Computed values

Calculations on C at the Si position adjacent to O at the N position in beta-trisilicon tetranitride (P63/m) (charge -2, spin 1/2, on the N site with 3 Si at a mean 1.74 Å, about C1 symmetry, nucleus: O with 2 Si at 1.59 to 1.64 Å, part of the defect, 2.4 Å from the atom with the most spin) with hybrid DFT (HSE06) yield a p contribution to the site's PAW-sphere spin magnetisation of 0.017 electrons.
With hybrid DFT (HSE06), we obtain for a Si vacancy in zircon-type hafnium(IV) silicate (charge 0, spin 1, about C1 symmetry, nucleus: O with 1 Si at 1.64 Å and 2 Hf at 2.14 to 2.24 Å, 2.67 Å from the atom with the most spin) (remark: a lower, rearranged state exists; the state is in doubt) a p contribution to the site's PAW-sphere spin magnetisation of 0.014 electrons.
With hybrid DFT (HSE06), we obtain for B on Ga's site in wurtzite GaN (P63mc) (charge +1, spin 1/2, about C3v symmetry, nucleus: N with 3 Ga at 1.93 Å, with the most spin) a p contribution to the site's PAW-sphere spin magnetisation of 0.525 electrons.
With hybrid DFT (HSE06), we obtain for C at the Al position adjacent to an O self-interstitial in α-aluminium oxide (charge 0, spin 1/2, about C1 symmetry, nucleus: O with 3 Al at 1.82 to 1.88 Å and 1 O at 1.84 Å, with the most spin) (remark: this charge is never the stable one) a p contribution to the site's PAW-sphere spin magnetisation of 0.517 electrons.
With hybrid DFT (HSE06), we obtain for Ge at the Si position adjacent to an O self-interstitial in quartz (silicon(IV) oxide) (P3221) (charge +2, spin 1, about C1 symmetry, nucleus: O with 1 O at 1.22 Å, part of the defect and with the most spin) a p contribution to the site's PAW-sphere spin magnetisation of 1.000 electrons.
With hybrid DFT (HSE06), we obtain for interstitial N in wurtzite AlN (P63mc) (charge -2, spin 1/2, about Cs symmetry, nucleus: N with 3 Al at 1.77 to 1.92 Å, part of the defect, 2.08 Å from the atom with the most spin) (remark: this charge is never the stable one) a p contribution to the site's PAW-sphere spin magnetisation of 0.261 electrons.
With hybrid DFT (HSE06), we obtain for a vacancy of Hf next to a vacancy of O in HfZrO4 (Pc) (polar orthorhombic phase, Hf and Zr in alternate (001) planes, charge -3, spin 1/2, on the O site with 2 Hf and 1 Zr at a mean 2.11 Å, about C1 symmetry, nucleus: O with 2 Hf at 2.11 to 2.24 Å and 2 Zr at 2.13 to 2.28 Å, 2.28 Å from the atom with the most spin) a p contribution to the site's PAW-sphere spin magnetisation of 0.006 electrons.
Calculations on an O vacancy adjacent to an O vacancy in sinoite (disilicon dinitride oxide) (charge -1, spin 1/2, about Cs symmetry, nucleus: N with 3 Si at 1.72 to 1.83 Å, 1.83 Å from the atom with the most spin, mean of 2 alike) with hybrid DFT (HSE06) yield a p contribution to the site's PAW-sphere spin magnetisation of 0.011 electrons.